Substitutional Ir on the Mo site at the maximum of the generalized stacking fault energy (GSFE) curve for 1/2[1-11] slip on the (110) plane in Mo (space group Im-3m) was studied in RPBE on r²SCAN geometries (remark: not checked against measurements), where its E_seg at the site nearest the fault plane, negative for binding equals -0.739 eV.

H2S on bare θ-phase TaN(0001) terminating in Ta (molecularly adsorbed at 1.12 per nm²) was studied in r²SCAN+rVV10 (remark: the surface is metastable, as it has a lower form; at best metastable, as a reacted form is lower in r2SCAN+rVV10), where its deformation energy of the surface equals 0.06 eV, its molecular deformation energy on adsorption equals 0.02 eV, its interaction energy of adsorbate and substrate frozen in their adsorbed geometries equals -1.90 eV, its nonlocal correlation contribution to the adsorption energy (dispersion) equals -0.24 eV, its ΔZPE of adsorption equals 0.11 eV and its highest harmonic wavenumber of the adsorbate equals 2422 1/cm.

F on O's site in amorphous In-Ga-Zn oxide (In:Ga:Zn = 2:1:2) (mean over sites) was studied in hybrid DFT (HSE06) (remark: a learned potential made the glass; not checked against measurements), where its reaction energy ΔE for V_O (charge +2) + ½F2 → filled site (charge +1) with EF at the conduction band minimum (negative if favourable) equals -4.39 eV.

RuAl (space group Pm-3m) (in compression along [111], other stresses relaxed) was studied in DFT (r2SCAN), where its Ru-Al bond length (most elongated or least shortened bond) under a compressive strain of 0% equals 2.582 Å, its Ru-Al bond length (most elongated or least shortened bond) under a compressive strain of 0.8% equals 2.584 Å, its Ru-Al bond length (most elongated or least shortened bond) under a compressive strain of 2% equals 2.587 Å, its Ru-Al bond length (most elongated or least shortened bond) under a compressive strain of 4% equals 2.593 Å, its Ru-Al bond length (most elongated or least shortened bond) under a compressive strain of 6% equals 2.599 Å and its Ru-Al bond length (most elongated or least shortened bond) under a compressive strain of 8% equals 2.605 Å.

Within hybrid DFT (HSE06), the Si-O pair (Si_In–O_i) in bixbyite In2O3 (charge +2, spin 1/2, on the In site with 6 O at a mean 2.19 Å, about C1 symmetry, nucleus: In with 6 O at 2.11 to 2.21 Å, 4.47 Å from the atom with the most spin) (remark: the isotropic part lacks core polarization) is found to have a ¹¹⁵In HFC tensor principal value closest to zero of -16.5 MHz, an A(¹¹⁵In) principal value (second largest in magnitude) of -21.0 MHz and a principal ¹¹⁵In hyperfine coupling constant of largest magnitude of -21.3 MHz.

Within PBEsol on HSE06 geometries, the model's 9 O atoms bonded to two Hf and one La in the amorphous HfO2 in a stack of La-doped HfO2/SiO2 gate stack on Si(001) (remark: atoms' shifts narrowly missed their lab check; one small model of the interface; includes this model's interface dipole) is found to have an average initial-state O 1s core-level shift relative to the mean binding energy inside the amorphous SiO2 on the top surface of the channel of -0.93 eV, a lowest initial-state O 1s chemical shift referenced to the average binding energy in the interior of the amorphous SiO2 on the upper channel surface of -1.24 eV and an O 1s initial-state CLS, maximum (ref. mean line inside a-SiO2 on top channel face) of -0.70 eV.

Rh3Ir surface alloy on Rh(111), confined to the top layer was studied in RPBE (remark: the added element's arrangement is assumed), where its WF equals 5.07 eV.

F-43m SiGe containing 7.3×10²⁰ cm⁻³ of Tl_Si defects (3.12% of Si sites) (ordered alloy, periodic dopants in charge state q = 0, undoped lattice parameters from r2SCAN, w/o SOC) was studied in LAK on r²SCAN geometries (remark: not checked against measurements), where its M_rms·V_cell for dopant scattering of holes (q = 0.57 Å⁻¹, states 0.34 eV from Ev) equals 160 eV Å³.

an interstitial O2 molecule in amorphous In-Ga-Zn oxide (In:Ga:Zn = 1:3:2) (charge -1, as a superoxide ion, with O bonded to Ga at 2.02 Å, and O bonded to In at 2.17 Å) was studied in DFT (r2SCAN) (remark: a learned potential made the glass), where its O–O bond length equals 1.325 Å, its maximum harmonic wavenumber ν̃_max of the defect atoms, host held fixed equals 1177 1/cm and its mean atoms-in-molecules (AIM) charge of that oxygen equals -0.39 e.

Within BEEF-vdW on rev-vdW-DF2 geometries, an ordered monolayer of the phosphonic acid C2H7O3P (R-PO(OH)2 → RPO3H* + ½ H2, R = ethyl) on bare W(110) (3.54 molecules per nm², 1 per cell) (remark: not checked against measurements) is found to have a reaction energy per molecule relative to the uncoated surface and gas-phase molecules (negative = favorable) of -2.34 eV and a bare-substrate work function of 5.05 eV.

LiYCu2P2 (space group P-3m1) (r²SCAN geometry) was studied in LAK, where its a-axis ρ₀λ figure of merit in the constant-mean-free-path approximation equals 105 ×10⁻¹⁶ Ω m², its ρ₀λ product along c (constant mean free path approximation) equals 96.9 ×10⁻¹⁶ Ω m² and its resistivity-mean free path product ρλ in the constant-λ approximation (from the orientationally averaged conductivity) equals 102 ×10⁻¹⁶ Ω m².

AlN (wurtzite), Zn content 25% and Ge content 25% of cation sites (single-domain, fully relaxed Al24Zn12Ge12N48 supercell, one special quasi-random structure) was studied in hybrid DFT (HSE06) (remark: not checked against measurements), where its stiffness coefficient C11 equals 353 GPa, its stiffness coefficient C12 equals 128 GPa, its stiffness coefficient C13 equals 99 GPa, its stiffness coefficient C33 equals 375 GPa and its stiffness coefficient C44 equals 100 GPa.

An oxygen–zinc divacancy (V_O–V_Zn) in ZnO (charge +2, spin 1, about Cs symmetry, nucleus: Zn with 4 O at 1.94 to 2.01 Å, 2.01 Å from the atom with the most spin, mean of 2 alike, the higher in isotropic coupling's size of 2 such) was studied in DD-PBE0 on HSE06 geometries (remark: the isotropic part lacks core polarization), where its a_iso(⁶⁷Zn) equals -9.85 MHz and its ⁶⁷Zn dipolar hyperfine coupling T (A∥ = a_iso + 2T) equals 1.26 MHz.

the reaction Ru(CH3)Cp(CO)2* + H* → RuCp(CO)2* + CH4* on Ru(0001) was studied in harmonic transition-state theory on RPBE//rev-vdW-DF2 (remark: the path may rise further; only an estimate, as no saddle converged), where its common logarithm of the rate constant of the forward reaction in s⁻¹ per site, at 200 °C and unit coverages equals 1.8, its common logarithm of the rate constant of the forward reaction in s⁻¹ per site, at 300 °C and unit coverages equals 3.9, its common logarithm of the rate constant of the forward reaction in s⁻¹ per site, at 400 °C and unit coverages equals 5.3 and its log10 of the site-normalized backward rate constant in s⁻¹ at unit coverages, 300 °C equals -10.2.

The reaction Si-O + HF → Si-F + H-O of one molecule with one Si-O bond in MgSiO3 glass (at one 1.62 Å bond picked as typical, with the attacked Si bonded to 4 O, and the leaving O to 1 Si and 2 Mg at angles of 98° and 130° to the bond, in the product) was studied in r²SCAN+rVV10 (remark: a learned potential made the glass; other bonds change too), where its Bader atomic charge Q of the attacked silicon centre equals 3.25 e, its net Bader charge on the departing O equals -1.44 e, its Bader charge on the F atom of the molecule equals -0.88 e and its atoms-in-molecules (AIM) net charge of the transferred hydrogen equals 0.61 e.

the neon–yttrium neutral-atom pair in isolation (energies in the center-of-mass system, collision at zero impact parameter, lowest state found) was studied in scalar-relativistic MP2 (remark: not checked against measurements), where its internuclear separation at closest approach for E = 3000 eV equals 0.3032 Å.

Within scalar-relativistic MP2, the cobalt–tellurium neutral-atom pair in isolation (energies in the center-of-mass system, collision at zero impact parameter, lowest state found) (remark: not checked against measurements; less sure, as one determinant describes the pair poorly) is found to have an internuclear separation at closest approach for E = 1 eV of 1.850 Å.

Interstitial H (charge 0; as H on metal; nearest metals Zn at 1.7 Å, Zn at 1.7 Å, Ga at 2.9 Å, Zn at 3.0 Å and Zn at 3.1 Å) in Ga-Zn-O in the amorphous phase (Ga:Zn at. ratio 1:5) was studied in LAK on r²SCAN geometries (remark: not checked against measurements; a learned potential made the glass; the structure isn't a minimum in HSE06; this form is never the stable one in HSE06), where its standard deviation of the full EPR spectrum due to In, Ga and H hyperfine splittings equals 6.3 mT, its square root of the second central moment of the full EPR spectrum due to In, Ga and H hyperfine interactions without the nucleus contributing most equals 1.0 mT and its participation ratio P of the spin distribution (~150-atom cell, whole cell = 1) equals 0.086.

the gas-phase EI fragmentation pathway Rh(OAc)3 + e⁻ → [Rh(OAc)2]⁺ + OAc + 2e⁻ was studied in r²SCAN-D4//ωB97X-D3(BJ) (remark: not checked against measurements; a ground state's spin is unsure), where its thermodynamic energy threshold E_thr at 0 K equals 11.35 eV.

The reaction SiH4(g) + H* → SiH3* + H2(g) (exchange with a surface group; the molecule's Si atom gives one of its own H atoms to the leaving group, and takes the surface's) at a surface Ge atom on H-covered Ge(110) (A = 1.36 nm² per surface cell) was studied in transition-state theory on HSE06-D3(BJ)//r²SCAN+rVV10 (remark: not checked against measurements; a lower path may exist), where its log10 of the rate in s⁻¹ per unoccupied site for gas-phase reactant at 1 Torr crossing the barrier at 300 °C equals -13.4, its log10 of the rate in s⁻¹ per unoccupied site for gas-phase reactant at 1 Torr crossing the barrier at 400 °C equals -10.6, its log10 of the rate in s⁻¹ per unoccupied site for gas-phase reactant at 1 Torr crossing the barrier at 500 °C equals -8.4 and its log k (base 10, s⁻¹) referenced to the adsorbed state, T = 300 °C equals -6.7.

monoclinic (P21/c) Hf0.5Zr0.5O2 with Be on 3.12% of the cation sites and compensating vacancies on 1.56% of the O sites (clamped to the polar phase's (001) plane at +2% biaxial strain, in its own lowest orientation, one quasi-random Zr16Hf15BeO63 cell) was studied in r²SCAN+rVV10, where its mass density equals 7.696 g/cc and its effective frequency of the polar phonons equals 350 1/cm.

Er incorporated on the Mo sublattice (Er_Mo) in molybdenite (MoS2) (space group P6_3/mmc) (μi = μi(pure element) for every species) was studied in rev-vdW-DF2 with HSE06 band edges (remark: the guest's 4f shell is frozen; not checked against measurements), where its formation energy for EF in the middle of the band gap equals 0.26 eV and its energetically most favorable charge state, Fermi level halfway between VBM and CBM equals -1 e.

Within transition-state theory with Eckart tunneling on PW6B95-D3(BJ)//ωB97X-D3(BJ), the gas-phase ligand exchange Ru(C2H5)Cp(CO)2 + Si2H6 → RuHCp(CO)2 + CH3CH2SiH2SiH3 (remark: not checked against measurements; part of the path wasn't followed, so the barrier may be higher) is found to have a log10 k_HPL at 100 °C (k in cm³/molecule/s) of -38.5, a log10 k_HPL at 200 °C (k in cm³/molecule/s) of -33.5, a log10 k_HPL at 300 °C (k in cm³/molecule/s) of -30.2 and a log10 k_HPL at 400 °C (k in cm³/molecule/s) of -27.9.

An As substitutional (As_C) in cubic diamond (C) (charge 0, spin 1/2, about C3v symmetry, nucleus: C with 4 C at 1.54 Å, 4.64 Å from the atom with the most spin, mean of 3 alike) was studied in DD-PBE0 on HSE06 geometries (remark: the cell is far too small for this state), where its isotropic HFCC for ¹³C equals 31.6 MHz, its b(¹³C) (where A∥ = a + 2b) equals 0.22 MHz and its spin density integrated over the atom's Voronoi cell equals 0.006 electrons.